Calculated properties

Within PBEsol ΔSCF on r2SCAN+rVV10 geometries, a surface Si atom (bonded to 3 N; 0.2 Å below the adsorbate-free surface's top heavy atom; Si-N 1.64 to 1.67 Å) beside reacted SiCl4 (split into Cl2Si (on N) and 2 × Cl (on Si)) on clean β-Si3N4(10-10) surface (surface concentration Γ = 0.76 nm⁻²) (remark: its lab check passed, but had no case like this; other products may be lower) is found to have a Si 2p3/2 binding energy (referenced to the vacuum level of the adsorbate-free surface, calibrated to one measured line) of 108.27 eV and a silicon 2p3/2 core-electron binding energy shift (ΔCEBE) from the same level in the substrate of 1.00 eV.
Within PBEsol ΔSCF on r2SCAN+rVV10 geometries, a Si atom (in H8NSi3; bonded to 2 H and N, and to Cl of the surface) of reacted trisilylamine (split into ClH8NSi3 (with Cl from the slab, with no bond to the surface) and H (on Ge)) on Si0.5Ge0.5(100)-(2×1), with one Cl on each dimer atom (coverage 0.82 per nm²) (remark: its lab check passed, but had no case like this; one random arrangement of the alloy; other products may be lower) is found to have a Si 2p3/2 binding energy (referenced to the vacuum level of the adsorbate-free surface, calibrated to one measured line) of 107.04 eV and a silicon 2p3/2 core-electron binding energy shift (ΔCEBE) from the same level in the substrate of 1.67 eV.
Within r2SCAN ΔSCF on r2SCAN+rVV10 geometries, a Si atom (in CH5OSi; bonded to H, O and C, and to O of the surface) of the adsorbed product of the step O-SiHMe(OEt)* + H2O → O-SiHMe(OH)* + EtOH (earlier: SiHMe(OEt)2 binds at O-H and loses OEt as EtOH) on a-SiO2 with OH coverage of 4.1 nm⁻² (surface concentration Γ = 0.69 nm⁻²) (remark: its lab check passed, but had no case like this; one small patch, and a learned potential made the glass; the surface is metastable, as it has a lower form; the product may have lower forms) is found to have a Si 2p3/2 binding energy (referenced to the vacuum level of the adsorbate-free surface, calibrated to one measured line) of 107.69 eV, a silicon 2p3/2 core-electron binding energy shift (ΔCEBE) from the same level in the substrate of -1.17 eV, an initial-state part of BE(Si 2p3/2) − BE(substrate Si 2p3/2) of -1.28 eV and a final-state term of ΔEB(Si 2p3/2) relative to the substrate peak of 0.11 eV.